DFT results

bare, unpassivated (-111) surface of the monoclinic polymorph of ZrO2, surface Zr atom (bonded to 6 O, and to F of the adsorbate; 0.8 Å below the adsorbate-free surface's top heavy atom) beside intact adsorbed HF, coverage 0.75 per nm²; HSE06 ΔSCF on r2SCAN+rVV10 geometries (remark: its lab check passed, but had no case like this; at best metastable, as a reacted form is lower; less sure for a transition metal in a compound); Zr 3d5/2 binding energy shift relative to the substrate peak: 0.09 eV
Sc(Me-amd)Cp2 adsorbed on Al/Sc-terminated Al3Sc(111) precovered with 2.0 Me-amd per nm², 2.03 nm² cell, Me-amd: N,N'-dimethylacetamidinate; rev-vdW-DF2 (remark: this method missed its lab check on clean surfaces; it binds differently on the clean surface); shift in adsorption energy vs. the clean surface (positive if weaker): 0.42 eV
In-Ga-O in the amorphous phase (In:Ga at. ratio 1:1), O atom (bonded to 2 In and 2 Ga; 3.45 Å from the defect) at interstitial H (charge -1; as a hydroxyl; nearest metals In at 2.5 Å, In at 2.5 Å, In at 2.6 Å, In at 2.8 Å and Ga at 3.0 Å); r2SCAN meta-GGA (remark: not checked against measurements; a learned potential made the glass; metals trap two of the electrons, and in HSE06 such forms are almost never as stable as charge +1; includes a lasting rearrangement of the glass; without the cell's charged background, about 0.2 eV higher per unit of positive charge; with the core hole its sign may differ); initial-state oxygen 1s core-electron binding energy minus its mean value in the film without defects: 0.13 eV; O 1s BE shift (initial state only, same atom, defective minus pristine): 0.03 eV
reconstruction of clean monoclinic HfO2(001) in which 2 Cl were then put in place of O at 2.8 per nm², recoil ejection of HfCl from the surface, kick along the outward normal to the group HfCl as a whole with ligands that it shared with its neighbours, which has 5 Hf-O, 1 Hf-Cl and 1 Cl-Hf bonds to the surface and whose Hf lies 3.62 Å below the highest atom, 1.06 nm² cell at 0 K, one trajectory after a recoil of 25.31 eV, the departing fragment being the kicked atoms with any ligands that hung on them, less any that have broken away; r2SCAN molecular dynamics; sum of the atomic-sphere magnetic moments of the departing fragment at 97.28 fs: 0.00 Bohr magnetons; sum of the atomic-sphere magnetic moments of the departing fragment at 116.19 fs: 0.00 Bohr magnetons; sum of the atomic-sphere magnetic moments of the departing fragment at 136.16 fs: 0.00 Bohr magnetons; sum of the atomic-sphere magnetic moments of the departing fragment at 160.57 fs: 0.00 Bohr magnetons; sum of the atomic-sphere magnetic moments of the departing fragment at 185.43 fs: 0.00 Bohr magnetons; sum of the atomic-sphere magnetic moments of the departing fragment at 217.41 fs: 0.01 Bohr magnetons